Simulation summary

Crystal & Symmetry & System & Theory & Remark & Result \\
\hline
InBN$_2$ & P3m1 & - & SevenNet-l3i5 (machine-learned potential) & - & V/N 11 Å^3/atom \\
In$_5$Sb$_4$Bi & Imm2 & ε$_{biax}$ = -1.5% in the (001) plane & PET-OMat-S (machine-learned potential) & - & strain energy per atom 2.190 meV/atom; average in-plane stress (σ$_{xx}$ + σ$_{yy}$)/2 (tensile > 0) -0.665 GPa \\
MgCdZnTe3 & P3m1 & - & HSE06@PBE & - & calculated direct gap E$_g$,dir 1.806 eV \\
Cd$_3$F$_2$Br$_2$Cl$_2$ & Fmmm & +0.5% [001] uniaxial strain & DFT-PBE & - & V/N 30 Å^3/atom \\
Co$_3$RhAl$_4$ & Im$\bar{3}$m & - & RPBE & - & calculated energy band gap 0.0 eV \\
CdGeI$_6$ & - & nanosheet, in-plane strain: -0.8%, biaxial & DFT-PBEsol & - & strain energy per atom 0.592 meV/atom; average in-plane stress (tensile positive) -0.194 N/m \\
GeSnSbCl & Amm2 & - & PET-OMAD-S (machine-learned potential) & without LO-TO splitting & highest phonon wavenumber at q = 0 (without LO–TO splitting) 162 cm-1 \\
LiLaSb2 & P4/nmm & -1.5% biaxial strain in the (001) plane & DFT-PBEsol & - & strain energy per atom 3.273 meV/atom; average in-plane stress (σ$_{xx}$ + σ$_{yy}$)/2 (tensile > 0) -1.605 GPa \\
BaH2 & Fm-3m & - & DFT (LDA) & - & direction-averaged optical dielectric constant 4.053 \\
Cd$_3$SeTe$_2$ & I4/mmm & - & DFT-PBEsol & - & V/N 26 Å^3/atom \\
Li$_2$CuTeS$_3$I & Cm & ε$_{biax}$ = +2% in the (010) plane & GLLB-SC & doubtful: the k-points may have missed a band edge, or a crossing of bands & direction-averaged hole mass m$_h$ (harmonic mean) 0.873 m_e \\
Co$_2$AlSi$_2$ & P$\bar{3}$m1 & - & PW91 & - & V/N 12 Å^3/atom \\
tetragonal FeTe & - & - & PET-OMat-S (machine-learned potential) & doubtful: it includes the strain energy of another functional's geometry & heat of formation -0.1 eV atom⁻¹ \\
Hf$_3$Mo$_2$CrN$_6$ & P3m1 & - & DFT (r2SCAN) & not the ground state; doubtful: it includes the strain energy of another functional's geometry & heat of formation -1.0 eV atom⁻¹ \\
Cu$_3$Ag$_3$Sn$_2$ & P4mm & ε$_{biax}$ = -4.5% in the (001) plane & r2SCAN+D3(BJ)-ATM & - & near-Fermi-level density of states (DOS, window half-width ≈ 0.2 eV) 0.254 states/eV per atom \\
Co$_2$CuPtAl$_4$ & P1 & - & LAK & - & near-Fermi-level density of states (DOS, window half-width ≈ 0.2 eV) 0.625 states/eV per atom \\